Sc2GaAlO6 (P-6m2) | SevenNet-l3i5 (machine-learned potential) | E_form: -3.0 eV atom⁻¹
GaIn2Cu3O6 (C2/m) | DFT (PBEsol) | effective mass of electrons: 0.49 m0
Ga2AlP3 (C2221) | MACE-MPA-0 (machine-learned potential) | ΔE vs. C222 order: 0.336 meV/atom
Zn3HgS3Se (P3m1) | WC | volume per atom: 22 Å3/atom
ReMoSe4 (P-6m2) | r²SCAN+rVV10 (remark: doubtful: it includes the strain energy of another functional's geometry) | E_form: -0.4 eV atom⁻¹
Mg4VNbSc2Sb4 (C222) | PET-OMat-S (machine-learned potential) | volume per atom: 22 Å3/atom
MgS (P3m1) | r2SCAN meta-GGA | lowest zone-center optical phonon frequency (negative if imaginary): 36.64 cm^-1 | mean electronic dielectric constant ε∞: 3.760 | zero-frequency electronic refractive index (directional average): 1.939 | birefringence (ne − no): 0.005; vs measured: MgS (Fm-3m): refractive index = 2.268 (at 589 nm, 298 K); MgS (rock-salt, Fm-3m): electronic permittivity = 5.11
Co7Lu4Ge6 (Im-3m) | DFT (PBE) | volume per atom: 15 Å3/atom
NbHfCaRbO6 (F-43m) | HSE06 hybrid DFT | computed bandgap energy: 3.9 eV
LaBiAl2O6 (R32), +1% biaxial strain in the (0001) plane | MACE-MPA-0 (machine-learned potential) | strain energy per atom: 2.790 meV/atom | ⟨σ∥⟩ (tension positive): 3.921 GPa
MoTaS2Se2 (P3m1) | PBE+D3(BJ) | E_form: -0.9 eV atom⁻¹
Al2Hf5C3 (R-3m) | PET-OMat-S (machine-learned potential) | arithmetic mean of the Voigt and Reuss shear moduli: 106.7 GPa | Hill-averaged Young's modulus: 258.2 GPa | second-order elastic constant C11: 301.3 GPa | second-order elastic constant C12: 76.12 GPa | second-order elastic constant C13: 74.36 GPa | second-order elastic constant C33: 283.8 GPa